Computed values

* Al$_{2}$GaIr (Cmcm): r²SCAN N(E$_{F}$) with SOC 0.31 per eV per atom
* Mn4InSnC2 (P-6m2): r²SCAN N(E$_{F}$) with SOC 0.38 per eV per atom
* Pt2AgIn2 (P4/mbm): r²SCAN N(E$_{F}$) with SOC 0.31 per eV per atom
* Ir2ZnAl (P4/mmm): r²SCAN N(E$_{F}$) with SOC 0.24 per eV per atom, cohesive energy with SOC 5.11 eV per atom
* Hf$_{3}$N$_{8}$TaZr$_{3}$ (R-3m): r²SCAN N(E$_{F}$) with SOC 0.24 per eV per atom, cohesive energy with SOC 7.18 eV per atom
* AgAu$_{2}$BaGa$_{2}$ (P-3m1): r²SCAN N(E$_{F}$) with SOC 0.40 per eV per atom
* Al$_{5}$Pt$_{11}$ (P2/m): r²SCAN N(E$_{F}$) with SOC 0.31 per eV per atom, cohesive energy with SOC 5.49 eV per atom
* Ga$_{4}$La$_{2}$Pt$_{3}$Zn (P-4m2): r²SCAN N(E$_{F}$) with SOC 0.57 per eV per atom
* Y8GaGe3Te4 (R-3m): r2SCAN+rVV10 N(E$_{F}$) with SOC 0.39 per eV per atom
* Mo$_{6}$NbTa$_{5}$ (Immm): r²SCAN N(E$_{F}$) with SOC 0.57 per eV per atom
* Ca$_{8}$PtSn$_{2}$ (C2/m): r²SCAN N(E$_{F}$) with SOC 0.31 per eV per atom
* AsB$_{2}$GeTa$_{4}$ (P-6m2): r²SCAN N(E$_{F}$) with SOC 0.44 per eV per atom